GGA-PBEsol predicts that the (110) facet of tetragonal MnFe2CoPt2 in P4mm (3.7 Å thick film) has a net magnetic moment of 2.06 μB/atom. GGA-PBEsol gives the (001) surface of VMo2 in I4/mmm (4.6 Å film) a net magnetic moment of 0.32 μB/atom. BEEF-vdW predicts that a film with its surfaces parallel to the (101) planes of Pt4Ag (roughly 10 Å in thickness, a {531} face of the cubic parent, outermost platinum substituted with rhodium) (remark: doubtful) has a net magnetic moment of 0.21 μB/atom. r2SCAN+rVV10 predicts that the (001) surface of Ca3CrN3 in Cmcm (5.0 Å film) has a net magnetic moment of 0.14 μB/atom. GGA-PBEsol predicts that the (001) surface of Ti5NbZn6 in Immm (17.8 Å film) has a net magnetic moment of 0.04 μB/atom. GGA-PBEsol predicts that the (10-10) surface of Fe6SiGe2 in P-62m (11.2 Å film) has a net magnetic moment of 1.39 μB/atom. r²SCAN gives the (100) surface of MnGe2 in I4/mcm (11.7 Å film) a net magnetic moment of 1.00 μB/atom. r²SCAN predicts that the (001) facet of triclinic Ca2MnN3 in P-1 (11.5 Å thick film) has a net magnetic moment of 0.17 μB/atom.